First-principles data

rev-vdW-DF2 gives an ordered monolayer of the carboxylic acid C3H6O2 (R-COOH → RCOO* + H*, R = ethyl, H* on a surface anion) on pristine (001) facet of monoclinic-phase WO3 (remark: not checked against measurements; a small difference, which magnifies errors; at one density or more, protons moved, so the layer isn't quite the equation's product) a ΔE per added molecule (1.84 → 3.69 molecules/nm², ΔE < 0 favorable) of -1.4 eV.
optB88-vdW//r2SCAN+rVV10 gives an inhibitor layer of 1,3-diisopropylimidazol-2-ylidene (bound by IiPr → IiPr*) on clean Cu(111) (1.48 nm² cell) (remark: r2SCAN+rVV10 missed its lab check on layers' densities and losses) an incremental reaction energy per molecule from 0 to 0.7 molecules per nm² of -2.12 eV, an incremental reaction energy per molecule from 0.7 to 1.3 molecules per nm² of -2.07 eV and an incremental reaction energy per molecule from 1.3 to 2 molecules per nm² of -0.71 eV.
optB88-vdW on rev-vdW-DF2 geometries gives an ordered monolayer of the carboxylic acid C12H24O2 (R-COOH → RCOO* + ½ H2, R = undecyl) on clean W(110) (remark: not checked against measurements; a small difference, which magnifies errors; at one density or more, a carboxylate has bent over, and binds through its carbon too) a ΔE per added molecule (3.54 → 4.04 molecules/nm², ΔE < 0 favorable) of -2.6 eV.
rev-vdW-DF2//r2SCAN+rVV10 gives an inhibitor layer of benzenethiol (bound by PhSH + OH* → C6H5S* + H2O) on OH-terminated amorphous Al2O3 (7.2 OH nm⁻²) (1.11 nm² cell) (remark: r2SCAN+rVV10 missed its lab check on layers' densities and losses; one patch of a glass that a learned potential made; the full layer is unfavourable at 200 °C and 100 Pa; the slab has a lower form) an incremental reaction energy per molecule from 1.8 to 2.7 molecules per nm² of 0.35 eV and an incremental reaction energy per molecule from 2.7 to 3.6 molecules per nm² of 0.37 eV.
HSE06-D3(BJ)//r2SCAN+rVV10 predicts that an inhibitor layer of chlorotrimethylsilane (bound by SiMe3Cl + H* → SiC3H9* + HCl) on methylated amorphous SiO2 with 2.8 Si-CH3/nm² and 1.4 OH/nm² (model of SiOCH) (1.45 nm² cell) (remark: r2SCAN+rVV10 missed its lab check on layers' densities and losses; another form might fill its gaps; one patch of a glass that a learned potential made; the slab may have a lower form; this layer may not form) has an incremental reaction energy per molecule from 0 to 0.7 molecules per nm² of -0.38 eV and an incremental reaction energy per molecule from 0.7 to 1.4 molecules per nm² of 0.92 eV.
r2SCAN+rVV10 on rev-vdW-DF2 geometries gives an ordered monolayer of the phosphonic acid C11H23O3P (R-PO(OH)2 → RPO3H* + H*, R = undec-10-enyl, H* on a surface anion) on pristine (-111) facet of monoclinic-phase HfO2 (remark: not checked against measurements; a small difference, which magnifies errors; at one density or more, a proton has passed between the heads, so the equation gives their average form; at one density or more, protons moved, so the layer isn't quite the equation's product) a ΔE per added molecule (2.29 → 4.58 molecules/nm², ΔE < 0 favorable) of -2.5 eV.
optB88-vdW//r2SCAN+rVV10 predicts that an inhibitor layer of butanethiol (bound by BuSH → C4H9S* + ½ H2) on bare TiN(100) (1.78 nm² cell) (remark: r2SCAN+rVV10 missed its lab check on layers' densities and losses) has an incremental reaction energy per molecule from 0 to 0.6 molecules per nm² of -1.49 eV, an incremental reaction energy per molecule from 0.6 to 1.1 molecules per nm² of -1.61 eV, an incremental reaction energy per molecule from 1.1 to 1.7 molecules per nm² of -1.62 eV, an incremental reaction energy per molecule from 1.7 to 2.2 molecules per nm² of -1.82 eV, an incremental reaction energy per molecule from 2.2 to 3.4 molecules per nm² of -1.52 eV and an incremental reaction energy per molecule from 3.4 to 3.9 molecules per nm² of -1.15 eV.
RPBE//r2SCAN+rVV10 gives an inhibitor layer of trimethoxy(propyl)silane (bound by Si(nPr)(OMe)3 → SiC6H15O3* + ½ H2) on clean Ru(0001) (1.57 nm² cell) (remark: r2SCAN+rVV10 missed its lab check on layers' densities and losses) an incremental reaction energy per molecule from 0 to 0.6 molecules per nm² of 1.04 eV, an incremental reaction energy per molecule from 0.6 to 1.3 molecules per nm² of 1.31 eV, an incremental reaction energy per molecule from 1.3 to 1.9 molecules per nm² of 2.02 eV and an incremental reaction energy per molecule from 1.9 to 2.5 molecules per nm² of 4.22 eV.
ωB97M-V//r2SCAN+rVV10 predicts that an inhibitor layer of pivalic acid (bound by tBuCOOH + NH2* → C5H9O2* + NH3) on amorphous Si3N4 with 4.3 NH2 and 4.3 NH per nm² (1.16 nm² cell) (remark: r2SCAN+rVV10 missed its lab check on layers' densities and losses; one patch of a glass that a learned potential made; the slab has a lower form) has an incremental reaction energy per molecule from 0 to 0.9 molecules per nm² of -0.93 eV, an incremental reaction energy per molecule from 0.9 to 1.7 molecules per nm² of -0.83 eV, an incremental reaction energy per molecule from 1.7 to 2.6 molecules per nm² of -0.69 eV, an incremental reaction energy per molecule from 2.6 to 3.4 molecules per nm² of -0.46 eV and an incremental reaction energy per molecule from 3.4 to 4.3 molecules per nm² of 2.11 eV.
optB88-vdW on rev-vdW-DF2 geometries predicts that an ordered monolayer of the carboxylic acid C13H26O2 (R-COOH → RCOO* + H*, R = dodecyl, H* on a surface anion) on pristine (-111) facet of monoclinic-phase ZrO2 (remark: not checked against measurements; a small difference, which magnifies errors) has a ΔE per added molecule (2.25 → 4.51 molecules/nm², ΔE < 0 favorable) of -3.0 eV.
BEEF-vdW on rev-vdW-DF2 geometries gives an ordered monolayer of the amine C12H27N (R-NH2 → RNH2*, R = dodecyl) on clean Co(0001) (remark: not checked against measurements; a small difference, which magnifies errors) a ΔE per added molecule (3.81 → 4.76 molecules/nm², ΔE < 0 favorable) of -2.0 eV and a ΔE per added molecule (4.76 → 5.44 molecules/nm², ΔE < 0 favorable) of -0.3 eV.
RPBE//r2SCAN+rVV10 predicts that an inhibitor layer of trimethoxy(propyl)silane (bound by Si(nPr)(OMe)3 → SiC5H13O2* + CH2O* + ½ H2) on clean Mo(110) (1.54 nm² cell) (remark: r2SCAN+rVV10 missed its lab check on layers' densities and losses; the first product reacted further) has an incremental reaction energy per molecule from 0 to 0.7 molecules per nm² of -0.52 eV, an incremental reaction energy per molecule from 0.7 to 1.3 molecules per nm² of 0.02 eV and an incremental reaction energy per molecule from 1.3 to 2 molecules per nm² of 1.58 eV.
BEEF-vdW on rev-vdW-DF2 geometries predicts that an ordered monolayer of the phosphonic acid C4H11O3P (R-PO(OH)2 → RPO3H* + ½ H2, R = butyl) on bare Ta(110) (remark: not checked against measurements; a small difference, which magnifies errors) has a ΔE per added molecule (3.72 → 4.35 molecules/nm², ΔE < 0 favorable) of -4.0 eV.
r2SCAN+rVV10 on rev-vdW-DF2 geometries gives an ordered monolayer of the phosphonic acid C18H39O3P (R-PO(OH)2 → RPO3H* + H*, R = octadecyl, H* on a surface anion) on unmodified Cu2O (111) surface (remark: not checked against measurements; a non-stoichiometric surface may be more stable; a small difference, which magnifies errors; at one density or more, not every molecule is bonded to the surface; at one density or more, protons moved, so the layer isn't quite the equation's product; at one density or more, includes a rearrangement of the surface) a ΔE per added molecule (3.23 → 4.84 molecules/nm², ΔE < 0 favorable) of -3.4 eV.
r2SCAN+rVV10 predicts that an inhibitor layer of acetylacetone (enol) (bound by Hacac + OH* → C5H7O2* + H2O) on w-CoO(0001) with a bridging OH density of 5.7 × 10¹⁴ cm⁻² (Co native oxide model) (1.40 nm² cell) (remark: this method missed its lab check on layers' densities and losses) has an incremental reaction energy per molecule from 0 to 0.7 molecules per nm² of -0.88 eV, an incremental reaction energy per molecule from 0.7 to 1.4 molecules per nm² of -0.89 eV, an incremental reaction energy per molecule from 1.4 to 2.1 molecules per nm² of -0.97 eV, an incremental reaction energy per molecule from 2.1 to 2.8 molecules per nm² of -0.66 eV and an incremental reaction energy per molecule from 2.8 to 3.6 molecules per nm² of 0.16 eV.
rev-vdW-DF2//r2SCAN+rVV10 gives an inhibitor layer of butanal (bound by butanal → C4H7O* + ½ H2) on bare Pt(111) (1.67 nm² cell) (remark: r2SCAN+rVV10 missed its lab check on layers' densities and losses) an incremental reaction energy per molecule from 4.2 to 4.8 molecules per nm² of -0.83 eV, an incremental reaction energy per molecule from 4.8 to 5.4 molecules per nm² of -0.36 eV and an incremental reaction energy per molecule from 5.4 to 6 molecules per nm² of 0.16 eV.